Computed values

monoclinic gallium oxide, magnesium substitutional on gallium complexed with a zinc substitutional on gallium, in its lowest form at each charge | HSE (remark: the pair may not be bound; the supercell may bias an open shell's anisotropy; its two charges lie on unlike sites or axes; not checked against measurements) | transition level above the valence band top at a hydrostatic volume change of -1.5% (-1/-2): 1.599 eV | transition level above the valence band top at a hydrostatic volume change of +1.5% (-1/-2): 1.600 eV | transition level above the valence band top at -2% biaxial strain in the (001) plane (-1/-2): 1.564 eV | transition level above the valence band top at +2% biaxial strain in the (001) plane (-1/-2): 1.571 eV | transition level above the valence band top at -1% strain under uniaxial stress along [100] (-1/-2): 1.576 eV | transition level above the valence band top at +1% strain under uniaxial stress along [100] (-1/-2): 1.624 eV